r2SCAN meta-GGA predicts that AlAsO4 (Cmmm) has an elastic constant C44 of 150 GPa, an elastic constant C55 of 207 GPa and an elastic constant C66 of 82.1 GPa. r2SCAN+rVV10 predicts that C28H30N4O4 (P-1) has a nearest-neighbour bond length d(H–O) of 0.99 Å, a nearest-neighbour bond length d(C–H) of 1.08 Å, a nearest-neighbour bond length d(C–N) of 1.30 Å, a nearest-neighbour bond length d(C–O) of 1.36 Å and a NN C–C separation of 1.37 Å. r2SCAN+rVV10 shifted to the HSE06 gap predicts that CsLaZnSe3 (cesium lanthanum zinc selenide) (Cmcm) has a static refractive index n(0) of 2.26, an optical dielectric constant of 5.12, a refractive index n (λ = 589 nm) of 2.39, a double refraction at long wavelengths of 0.120, a birefringence at 589 nm of 0.151 and a V_d of 13. r2SCAN+rVV10 gives Ca3Y3MnSe8 (calcium yttrium manganese selenide) (R-3m) a cell volume per atom of 25.6 Å^3/atom. r2SCAN+rVV10 gives Sr2MgAs2 (Cmc21) an elastic constant C11 of 98.3 GPa, an elastic constant C12 of 27.1 GPa, an elastic constant C13 of 27.3 GPa, an elastic constant C22 of 74.8 GPa, an elastic constant C23 of 30.8 GPa and an elastic constant C33 of 59.8 GPa. r2SCAN meta-GGA predicts that C15 LaNi2 (Fd-3m) has a shear modulus μ of 30.2 GPa, an E of 83.1 GPa, a Poisson's ratio σ of 0.37, a crystallographic density D_x of 8.71 g/cc, an incompressibility K of 110 GPa and an A^U of 0.08. r2SCAN meta-GGA predicts that UCr4C4 (uranium chromium carbide) (I4/m) has a nearest-neighbour bond length d(Cr–C) of 1.94 Å and a nearest-neighbour bond length d(U–C) of 2.57 Å. r2SCAN+rVV10 predicts that C7H10ClN3O3S (P-1) has an energy offset between the first and second valence bands of 0.49 eV. r2SCAN meta-GGA predicts that HfO2 (hafnium oxide) (P21212) has an energy offset between the first and second valence bands of 0.01 eV. r2SCAN meta-GGA predicts that Mg14AgGa (Amm2) has a cell volume per atom of 21.5 Å^3/atom. r2SCAN+rVV10 predicts that RbLiCaI4 (rubidium lithium calcium iodide) (P21/m) has a nearest-neighbour bond length d(Li–I) of 2.64 Å, a nearest-neighbour bond length d(Ca–I) of 3.08 Å and a nearest-neighbour bond length d(Rb–I) of 3.48 Å. r2SCAN+U+rVV10 predicts that C6H20CuNiO16 (P-1) has a hole mass 21° off the a-axis of 14 m₀ and a hole eff. mass (8° from [110]) of 17 m₀. r2SCAN+U predicts that Sr4Ca3MnO8 (strontium calcium manganese oxide) (R-3m) has a largest spin magnetic moment in an atom-centered sphere of 4.43 Bohr magnetons. r2SCAN meta-GGA predicts that intermetallic Ca3Cu6Al2 (Im-3m) has a number of interstitial electrons per formula unit of 0.15. r2SCAN meta-GGA gives K2Ce(PO4)2 (I41/amd) a formation energy from the elements of -2.79 eV/atom. r2SCAN meta-GGA gives intermetallic Nb6VSn (Cmmm) a σ_abs/V for a small spherical nanoparticle in water at λ = 400–700 nm of 12 μm²/μm³ and a σ_abs/V for a small spherical nanoparticle in water at λ = 700–1350 nm of 3.5 μm²/μm³.